Computed values

Within PBE, ZrRh₃C (zirconium rhodium carbide) [Pm3̄m] is found to have a computed bandgap energy of 0.0 eV. Li₄CuCl₅ (lithium copper chloride) [C2/c] was studied in r2SCAN+rVV10, averaged at 300 K, where its ⟨mh*⟩ equals 1.16 m0. SmZr₂F₁₁ (samarium zirconium fluoride) [Ibam] was studied in r²SCAN, where its εs equals 8. Within r2SCAN+rVV10, CsBaSb (cesium barium antimonide) [P6₃/mmc] is found to have an enthalpy of formation of -1.0 eV per atom. Within r²SCAN, BaGe (barium monogermanide) [Cmcm] is found to have an enthalpy of formation of -0.7 eV per atom. Cs1 La1 O8 Se2 [P2₁/c] was studied in r2SCAN, of the electrons alone, at long wavelengths, where its refractive index n equals 1.685 and its double refraction equals 0.125. Within r²SCAN, NaLiO2 [P63/mmc] is found to have an atomic volume of 10 Å^3/atom. Pd₅Cd₄Si (palladium cadmium silicide) [P4/mmm] (wavelength: 633, thickness: 10) was studied in PBEsol, from the optical spectrum, where its intraband plasma frequency equals 5.61 eV. Within PBE, ScPt4Ag4 [I4/mmm] is found to have an atomic volume of 17 Å^3/atom. Within r2SCAN+rVV10 with independent particles and HSE06's gap, at long wavelengths, ordered In₀.₅Ga₀.₅Cl₂ [Pnna] is found to have an independent-particle birefringence Δn in the long-wavelength limit of 0.042 and an independent-particle refractive index in the long-wavelength limit of 1.87. Within r²SCAN, MoTcRh2 [Pmm2] is found to have a net magnetization of 0.0 Bohr magnetons per atom. Within r2SCAN+rVV10, antifluorite magnesium germanide is found to have a lowest zone-center optical phonon frequency of 223 1/cm and an ω_max(Γ) with LO–TO splitting of 272 1/cm. Li₂PtSe₂ (lithium platinum selenide) [Cmc2₁] was studied in r2SCAN+rVV10, where its atomic volume equals 19 Å^3/atom. Al2 Ge1 N4 Zn1 [I4̄2m] (element: Ge) was studied in r2SCAN+rVV10, harmonic, where its min. optical phonon freq. at Γ (DFT-r2SCAN, neg. if imag.) equals 195 1/cm, its highest q = 0 phonon frequency from the analytic part of the r2SCAN dynamical matrix equals 750 1/cm, its lowest cell-doubling phonon frequency (r2SCAN, negative if imaginary) equals 143 1/cm, its largest-magnitude imaginary frequency in the r2SCAN phonon spectrum (shown as negative, 0 if none) equals 0 1/cm, its ω_max (r2SCAN) equals 863 1/cm and its average phonon frequency (r2SCAN) equals 477 1/cm. Within PBEsol, the Sc-Mg-Rh compound ScMgRh₂ [Fm3̄m] is found to have a phonon-limited resistivity along the most conductive direction at 300 K of 5.12 micro-ohm cm, a ρ_max/ρ_min over crystal directions of 1.00 and an electrical resistivity of a square nanowire 8 nm wide at 300 K of 12.4 micro-ohm cm. Within isotropic Eliashberg theory in PBEsol, the Y-Rh-Sn compound YRhSn [P6̄2m] is found to have an isotropic Eliashberg Tc of 0.9 K.